First-principles data

Task: estimate the r²SCAN result for PrNiIn (space group #189).
Answer: density of electronic states at ε$_F$ 0.96 per eV per atom

Q: What does r2SCAN+rVV10 give for Ba$_2$PdBr$_6$ (space group #14)?
A: The energy offset between the first and second valence bands is 0.00 eV.

Task: estimate the r²SCAN result for ScZnSi (space group #62).
Answer: CIELAB lightness L* 75, CIELAB a* 1, color parameter b* 2 and C* value in CIELAB color space 2

Q: What does r2SCAN+rVV10 give for Y$_5$BTe$_2$ (space group #55)?
A: The density of electronic states at ε$_F$ is 0.59 per eV per atom.

Task: estimate the r²SCAN result for Sr$_4$PdIr$_2$O$_9$ (space group #1).
Answer: electron density-of-states effective mass 17 m₀, conduction-band effective DOS at 300 K 1.7e+21 cm⁻³, energy of the next conduction band above the lowest one 0.00 eV, hole effective mass m$_p$* 12 m₀, density of states effective mass of holes 8.4 m₀ and 300 K effective density of valence-band states N$_V$ 6.1e+20 cm⁻³

Task: estimate the r2SCAN+U result for CsBe$_2$MoF$_8$ (space group #148).
Answer: magnetic moment per atom 0.25 μB per atom

Q: What does r2SCAN+rVV10 give for Li2PbNpCl8 (space group P-1)?
A: The magnetic moment per atom is 0.25 μB per atom.

Task: estimate the r²SCAN result for Pd$_4$Au$_3$Zn$_2$ (space group #12).
Answer: Fermi-level DOS projected onto Pd 4d orbitals (per eV per Pd atom) 0.22, Fermi-level DOS projected onto Au 5d orbitals (per eV per Au atom) 0.085 and Fermi-level DOS projected onto Zn 3d orbitals (per eV per Zn atom) 0.006

Q: What does r2SCAN+rVV10 give for KCaAsI$_6$ (space group #149)?
A: The volume per atom is 42.1 Å^3/atom.

Q: What does r²SCAN give for HfNiP (space group Pnma)?
A: The resistivity × MFP, worst axis is 29.0 ×10⁻¹⁶ Ω m².

Q: What does r²SCAN give for CaAu$_{10}$Sn (space group #47)?
A: The ε$_2$^inter(0.5 eV) is 89, the ε$_2$^inter(0.75 eV) is 67, the ε$_2$^inter(1 eV) is 40, the ε$_2$^inter(1.25 eV) is 30, the ε$_2$^inter(1.5 eV) is 19 and the ε$_2$^inter(2 eV) is 11.

Q: What does r²SCAN give for Sc4AsPS2 (space group P2/m)?
A: The CIELAB lightness L* is 59, the CIELAB a* is -2, the color parameter b* is -7 and the C* value in CIELAB color space is 7.

Q: What does r²SCAN give for TaNb$_4$In (space group #12)?
A: The width of the energy range where the principal components of Re ε differ in sign is 0.00 eV and the mean interband ε″ (800–2500 nm) is 53.

Task: estimate the r²SCAN result for ScCoNiAl (space group F-43m).
Answer: number of electrons in occupied 3d states per Sc atom 2.1, E$_F$-referenced center of mass of the occupied Sc 3d partial DOS -2.33 eV, number of electrons in occupied 3d states per Co atom 7.9, E$_F$-referenced center of mass of the occupied Co 3d partial DOS -2.02 eV, number of electrons in occupied 3d states per Ni atom 8.8 and E$_F$-referenced center of mass of the occupied Ni 3d partial DOS -2.20 eV

Task: estimate the HSE06 result for K$_2$AgGa$_3$F$_{12}$ (space group #166).
Answer: theoretical E$_g$ 4.99 eV

Task: estimate the r²SCAN result for Pt$_2$Sb (space group #41).
Answer: real part ε$_1$ of the complex permittivity for 633 nm light -1.3 and dielectric loss factor ε″ at 633 nm wavelength 27

Task: estimate the r2SCAN+rVV10 result for Cs2ReI2Cl4 (space group I4/mmm).
Answer: electron density-of-states effective mass 13 m₀, conduction-band effective DOS at 300 K 1.1e+21 cm⁻³, energy of the next same-spin conduction band above the lowest conduction band 0.00 eV, hole effective mass m$_p$* 3.0 m₀, density of states effective mass of holes 4.0 m₀ and 300 K effective density of valence-band states N$_V$ 2e+20 cm⁻³

Q: What does r²SCAN give for TaZn$_2$Ga$_4$ (space group #139)?
A: The resistivity × MFP, worst axis is 11.2 ×10⁻¹⁶ Ω m².

Q: What does r²SCAN give for MgPd$_4$Ag (space group #65)?
A: The real part ε$_1$ of the complex permittivity for 633 nm light is -7.4 and the dielectric loss factor ε″ at 633 nm wavelength is 16.

Task: estimate the r²SCAN result for Ba$_3$InGaGe$_2$ (space group #44).
Answer: CIELAB lightness L* 72, CIELAB a* 0.00, color parameter b* -1 and C* value in CIELAB color space 1

Q: What does r²SCAN give for Zn$_3$SeS$_2$ (space group #9)?
A: The incompressibility is 74 GPa.

Task: estimate the r²SCAN result for WRh2Cu (space group Pmmn).
Answer: reflection dip wavelength λ$_{dip}$ 740 nm and dip reflectance 57 %

Task: estimate the r²SCAN result for EuAl$_2$O(BO$_3$)$_2$ (space group #155).
Answer: volume per atom 13.9 Å^3/atom

Q: What does r2SCAN + spin-orbit coupling give for ZrGe$_2$F$_8$ (space group #12)?
A: The valence-band spin splitting Δ$_v$ is 0.00 meV, the α (VB spin splitting) is 0.00 eV Å, the spin splitting of the conduction band is 0.00 meV and the SOC-induced spin-splitting parameter α (conduction band) is 0.00 eV Å.